Formula; Symmetry; Case; Method; Remark; Result
TaLaBa₂O₆; R-3; (0001)-plane biaxial strain: +4.5%, cell clamped out of plane; DFT-PBE; -; conduction-band effective mass 0.75 m0
InSc₆N₇; R-3m; -; PET-MAD-S 1.6 (machine-learned potential); -; bulk elastic modulus 198 GPa
L12 Ni3Pd; Pm-3m; -; DFT-r2SCAN; doubtful; "density of states within about 0.2 eV of the Fermi energy 1.352 states/eV per atom; average vF 2.563 10⁵ m/s"
Al₂Ga₂InYP₆; Cm; (010) biaxial strain, ε = -1.6%; MACE-MPA-0 (machine-learned potential); -; "ΔE vs. the undeformed cell 4.702 meV per atom; average in-plane stress (tensile positive) -1.992 GPa"
Cd₄YSbO₄; P4/mmm; pressure: 7.5 GPa; DFT-PBE; -; ΔV/V0 -7.957 %
Ca2AgSn; Amm2; +1.2% biaxial strain in the (100) plane; DFT-PBEsol; -; "unit cell dimension a 4.750 Å; unit-cell parameter b 3.955 Å; c-axis length 11.76 Å; volumetric mass density 4.610 g/cm³; mean nearest-neighbor separation 3.057 Å; smallest first-neighbour distance of tin 2.896 Å"
SnCSi2S8; P3m1; -; SevenNet-l3i5 (machine-learned potential); without LO-TO splitting; highest-frequency Γ mode without LO–TO splitting 781 cm^-1
AgNbS3; R3c; -; DFT-PBEsol; doubtful: the gap is so narrow that the bands may be inverted; conduction-band effective mass 0.42 m0
GeTi₂SnO₆; P4/mmm; -; MACE-MPA-0 (machine-learned potential); -; C44 60.97 GPa
MoSeTe; P-3m1; (0001) biaxial strain, ε = +1%; rev-vdW-DF2; -; ε⊥ (normal to the (0001) plane) -0.494 %
Mo₃S₄Se₂; -; freestanding sheet; DFT (LDA); doubtful; VBM depth below vacuum 5.73 eV
NiTa₃Si₄; Pm; -; PET-OMat-S (machine-learned potential); without LO-TO splitting; highest-frequency Γ mode without LO–TO splitting 456 cm^-1
AlGa₂InS₆; Cm; -; DFT-PBEsol; -; ΔHf -0.65 eV per atom
Pt₃TeSSe₄; -; freestanding sheet; HSE06@PBE; -; calculated minimum direct band gap 1.613 eV
Ba2OBr2; Cmmm; -; DFT-PBE; -; conduction-band effective mass 0.62 m0
Sr3HfTi2O9; P4/mmm; +1.6% biaxial strain in the (110) plane, other dimensions held; DFT-HSE06; -; calculated minimum direct band gap 3.522 eV